Computed values

S2Sc3Se in No. 164, spin-orbit: if heavy / isotropic Eliashberg theory in r²SCAN / superconducting temperature by isotropic Eliashberg theory: 7.0 K
AlAs3CdSi in No. 4, (101) surface / r²SCAN / ionization potential: 5.25 eV
Os3PbSc4 in No. 229 / r²SCAN, intrinsic part, bands filled at 300 K / spin Hall conductivity in r2SCAN: 215 ħ/e S/cm / spin Hall conductivity in r2SCAN with the spin along its own flow: 0 ħ/e S/cm
KMoO3 in Pm-3m / r²SCAN / contrast of the reflectance between polarisations at 633 nm: 0 points / mean ε2 of the transitions between bands from 800 to 2500 nm: 0.5 / mean absorption of a small sphere in water from 700 to 1350 nm: 41.7 μm² per μm³ / mean absorption of a small sphere in water from 400 to 700 nm: 12.3 μm² per μm³
CaCo2NiO6 in No. 62, (001) surface / r²SCAN+rVV10 / ionization potential: 5.12 eV
Co3Mn in No. 65, (120) surface / r²SCAN / surface energy: 2.45 J/m²
Cu4SnP10 in R3m, temperature: 600, bands: hse06, carriers: electrons, doping: 19 / r²SCAN's bands fitted to HSE06's (with spin-orbit coupling) / band gap of the bands used, in HSE06 with spin-orbit coupling: 1.07 eV
AuScS2 in Pnma / r²SCANh, of the electrons alone, at long wavelengths / birefringence: 0.378 / refractive index: 2.803
CHf2N in No. 123 / Ziman's formula (on r²SCAN's electron-phonon coupling, with PBEsol's spin-orbit correction) / rise of the phonon-limited resistivity with temperature at 300 K in r2SCAN, with any correction for spin-orbit coupling: 0.450 % per K
BLaPd2Pt in No. 99 / r²SCAN / shear modulus: 48 GPa / Young's modulus: 129 GPa
Cd7Ge39K2Sr6 in No. 146 / HSE06 / calculated least direct gap: 0.51 eV
K2MnV2O7 in P-421m / r²SCAN+rVV10 / net moment: 0.00 μB per atom